DFT results

We ran mBEEF on Sr$_{2}$RuNbO$_{6}$ (space group Fm$\bar{3}$m) and found that its electronic density of states near the Fermi level (within about 0.4 eV) is 0.289 states/eV per atom, its near-E$_{F}$ spin polarization is -74.78 % and its largest on-site spin moment is 0.799 μ_B.
We ran r2SCAN on Al substituting for Ga in Sc2ZnGa (space group P4/mmm) (1 in 8) and found that its electronic density of states near the Fermi level (within about 0.4 eV) is 0.580 states/eV per atom.
We ran r2SCAN+rVV10 on neutral $\mathrm{Rh_{Zr}}$ in Zr$_{2}$TiRh$_{3}$ (space group Immm) (36-atom supercell) and found that its electronic density of states near the Fermi level (within about 0.4 eV) is 0.548 states/eV per atom.
When $\mathrm{Mn_{Co}}$ (next to 6 Co, 2 Ni and 4 Pd) in Co$_{3}$PdNi$_{4}$ (space group Pmm2) (1 out of 12) is calculated with PBEsol, the electronic density of states near the Fermi level (within about 0.4 eV) is 1.229 states/eV per atom, the near-E$_{F}$ spin polarization is -58.13 %, the net spin magnetisation per cell is 33.1 μ_B and the largest on-site spin moment is 3.088 μ_B.
We ran vdW-DF-cx on neutral $\mathrm{V_{Au}}$ (13-fold site) in Au$_{4}$CuGa$_{2}$ (space group Pbam) (28-atom supercell) and found that its electronic density of states near the Fermi level (within about 0.4 eV) is 0.310 states/eV per atom.
We ran PBEsol on $\mathrm{Al_{Zn}}$ in RuRhZnSn (space group F$\bar{4}$3m) (1 out of 8) and found that its electronic density of states near the Fermi level (within about 0.4 eV) is 0.319 states/eV per atom.
We ran PBEsol on neutral $\mathrm{Au_{Zn}}$ in Y$_{4}$Au$_{3}$Zn (space group P4/mmm) (32-atom supercell) and found that its electronic density of states near the Fermi level (within about 0.4 eV) is 0.719 states/eV per atom.
When Sc$_{6}$As$_{5}$Se (space group C2/m) is calculated with HSE06, the electronic density of states near the Fermi level (within about 0.4 eV) is 0.161 states/eV per atom.
When $\mathrm{Ag_{In}}$ (6-fold site) in Sr$_{2}$In (space group P31m) (1 out of 9) is calculated with r2SCAN, the electronic density of states near the Fermi level (within about 0.4 eV) is 0.870 states/eV per atom.
When $\mathrm{Y_{Am}}$ in AmSb (space group R$\bar{3}$m) (1 out of 14) is calculated with r2SCAN, the electronic density of states near the Fermi level (within about 0.4 eV) is 1.733 states/eV per atom, the near-E$_{F}$ spin polarization is 7.97 %, the net spin magnetisation per cell is 6.33 μ_B and the largest on-site spin moment is 6.503 μ_B.
We ran rev-vdW-DF2 on Sc substituting for Nb in 1T-NbSe2 (space group P-3m1) (25% Sc) and found that its electronic density of states near the Fermi level (within about 0.4 eV) is 0.470 states/eV per atom.
When ZrAu$_{2}$ (space group I4/mmm) is calculated with PBEsol, the electronic density of states near the Fermi level (within about 0.4 eV) is 0.498 states/eV per atom.